Formula	Space group	System	Method	Remark	Result
tetragonal NiAl₂O₄	No. 141	As_Al defect, 1 in 8	HISS	-	total spin moment per cell 8 Bohr magnetons; highest spin magnetic moment among all atomic sites 1.746 Bohr magnetons
tetragonal NpAs₂	No. 129	neutral Npᵢ defect, 24-atom cell	TM	doubtful	total spin moment per cell 25.5 Bohr magnetons
hexagonal La₃NiAlS₇	No. 173	Bi_Ni defect, 1 in 4	r2SCAN+rVV10	not the ground state	total spin moment per cell 5 Bohr magnetons; highest spin magnetic moment among all atomic sites 1.411 Bohr magnetons
spinel ZnGa2O4	Fd-3m	Ir substituting for Zn, 1 in 4	DFT (PBEsol)	-	total spin moment per cell 2.97 Bohr magnetons; highest spin magnetic moment among all atomic sites 1.643 Bohr magnetons
GdAlO3 perovskite	Pnma	Cd substituting for Al, 25% Cd	r2SCAN meta-GGA	-	total spin moment per cell 27 Bohr magnetons; highest spin magnetic moment among all atomic sites 6.755 Bohr magnetons
tetragonal In₂SnTe	No. 122	neutral In_Sn defect, 32-atom cell	r2SCAN+D3(BJ)	doubtful: the moment doesn't fit the electron count, so bands are partly filled on this k-mesh	total spin moment per cell 0.750 Bohr magnetons; highest spin magnetic moment among all atomic sites 0.079 Bohr magnetons
IrCo7	Fm-3m	neutral Co vacancy (next to 12 Co), 32-atom cell	HISS	doubtful	total spin moment per cell 60.63 Bohr magnetons
orthorhombic Li₃ClI₂	No. 44	Se_I defect, 1 in 10	r2SCAN+D3(BJ)-ATM	-	total spin moment per cell 1 Bohr magnetons; highest spin magnetic moment among all atomic sites 0.545 Bohr magnetons
ilmenite-type MgTiO₃	-	W_Ti defect, 1 in 8	r2SCAN+rVV10	-	total spin moment per cell 2 Bohr magnetons
α-TeO₂	-	H_O defect, 1 in 16	DFT (PBEsol)	-	total spin moment per cell 1 Bohr magnetons; highest spin magnetic moment among all atomic sites 0.119 Bohr magnetons
monoclinic ordered InP₀.₅Sb₀.₅	No. 6	neutral V_P defect (site 2 of 3), 24-atom cell	r2SCAN+rVV10	doubtful	total spin moment per cell 0.332 Bohr magnetons; highest spin magnetic moment among all atomic sites 0.029 Bohr magnetons
rhombohedral Ga₆AlPAs₆	No. 160	neutral Cuᵢ defect, 42-atom cell	r2SCAN meta-GGA	doubtful	total spin moment per cell 0.228 Bohr magnetons; highest spin magnetic moment among all atomic sites 0.028 Bohr magnetons
tetragonal MnCuZn₆	No. 123	Cr_Mn defect, 1 in 4	DFT (PBEsol)	doubtful	total spin moment per cell 11.89 Bohr magnetons
rhombohedral ordered Cd₀.₆Zn₀.₄Se₀.₈Te₀.₂	No. 160	neutral V_Zn defect (next to 4 Se), 40-atom cell	vdW-DF2	doubtful: the moment doesn't fit the electron count, so bands are partly filled on this k-mesh	total spin moment per cell 0.764 Bohr magnetons; highest spin magnetic moment among all atomic sites 0.148 Bohr magnetons
Cu2CoSnSe4	I-42m	Zn substituting for Cu, 1 in 8	SCAN+rVV10	doubtful	total spin moment per cell 0.018 Bohr magnetons; highest spin magnetic moment among all atomic sites 2.274 Bohr magnetons
orthorhombic Cd₅ZnSe₅Te	No. 25	In_Cd defect (site 5 of 5), 1 in 10	optB86b-vdW	doubtful	total spin moment per cell 0.066 Bohr magnetons; highest spin magnetic moment among all atomic sites 0.014 Bohr magnetons
α-quartz GeO2	P3121	Na substituting for Ge, 1 in 9	DFT-LDA	-	total spin moment per cell 1 Bohr magnetons; highest spin magnetic moment among all atomic sites 0.715 Bohr magnetons
MgO	-	Re_Mg defect, 1 in 27	DFT (PBEsol)	-	total spin moment per cell 1 Bohr magnetons; highest spin magnetic moment among all atomic sites 0.585 Bohr magnetons
rock salt SnSe	-	Mo_Sn defect, 1 in 16	SCAN+rVV10	doubtful: the moment doesn't fit the electron count, so bands are partly filled on this k-mesh	total spin moment per cell 3.114 Bohr magnetons; highest spin magnetic moment among all atomic sites 2.436 Bohr magnetons
cubic Sr₃GeO₅	No. 215	Bi_Ge defect, 1 in 4	mBJ	-	total spin moment per cell 1 Bohr magnetons; highest spin magnetic moment among all atomic sites 0.213 Bohr magnetons
Ta2VO6	P42/mnm	Sc substituting for V, 1 in 4	r2SCAN+D3(BJ)-ATM	not the ground state; doubtful: the moment doesn't fit the electron count, so bands are partly filled on this k-mesh	total spin moment per cell 8.812 Bohr magnetons; highest spin magnetic moment among all atomic sites 2.226 Bohr magnetons
triclinic In₂Te₅	No. 1	Mn_In defect (site 2 of 2), 1 in 8	DFT-LDA	-	total spin moment per cell 4 Bohr magnetons; highest spin magnetic moment among all atomic sites 4.253 Bohr magnetons
trigonal ordered Sc₀.₂₅In₀.₃₇₅Ga₀.₃₇₅N	No. 156	neutral V_In defect (site 3 of 3), 48-atom cell	DFT (PBEsol)	-	total spin moment per cell 3 Bohr magnetons; highest spin magnetic moment among all atomic sites 0.587 Bohr magnetons
orthorhombic AgBiSBr₂	No. 63	neutral V_Ag defect, 30-atom cell	DFT-LDA	doubtful	total spin moment per cell 0.000 Bohr magnetons; highest spin magnetic moment among all atomic sites 0.000 Bohr magnetons